Computed values

| Compound | Space group | System | Theory | Remark | Result |
|---|---|---|---|---|---|
| CdHg2ZnTeS3 | No. 8 | - | r2SCAN | - | maximum zone-centre phonon frequency ω_max of the modelled cell 285.0 cm⁻¹; ΔE_mix vs. Cm CdHg2ZnTe4 and Cm CdHg2ZnS4 59.91 meV atom⁻¹ |
| nickel monoxide | No. 166 | -0.75% uniaxial strain parallel to [11-20] | SevenNet-l3i5 (machine-learned potential) | - | maximum zone-centre phonon frequency ω_max of the modelled cell 388.6 cm⁻¹; ΔE vs. the undeformed cell 0.329 meV atom⁻¹; σ_uniaxial (tensile > 0) -1.484 GPa |
| Ca2FeO3 | No. 71 | - | PBEsol | not the ground state; doubtful: it relaxed to a cell whose proportions differ from the given one's by over 8% | maximum zone-centre phonon frequency ω_max of the modelled cell 502.1 cm⁻¹; highest spin magnetic moment among all atomic sites 3.422 μB |
| TeSeO4 | No. 26 | - | SevenNet-0+D3(BJ) (machine-learned potential) | doubtful: it relaxed to a cell whose proportions differ from the given one's by over 8% | maximum zone-centre phonon frequency ω_max of the modelled cell 823.0 cm⁻¹; ΔE_mix vs. Pmc21 SeO2 and Pmc21 TeO2 -3.206 meV atom⁻¹ |
| Ba3GeO | No. 221 | - | r2SCAN | - | maximum zone-centre phonon frequency ω_max of the modelled cell 318.4 cm⁻¹ |
| HfTiN | No. 65 | - | PET-MAD-S 1.6 (machine-learned potential) | - | maximum zone-centre phonon frequency ω_max of the modelled cell 603.4 cm⁻¹; ΔE_mix vs. P42/mnm Ti2N and P42/mnm Hf2N 18.99 meV atom⁻¹ |
| Pb2Sn2Se2STe | Cm | - | PBEsol | - | maximum zone-centre phonon frequency ω_max of the modelled cell 165.7 cm⁻¹; ΔE_mix vs. Cm Pb2Sn2S3Te and Cm Pb2Sn2Se3Te 1.835 meV atom⁻¹ |
| Mg2AlGa3O8 | No. 8 | - | HSE06 | - | maximum zone-centre phonon frequency ω_max of the modelled cell 755.1 cm⁻¹; ΔE_mix vs. Cmcm MgAl2O4 and Cmcm MgGa2O4 5.346 meV atom⁻¹ |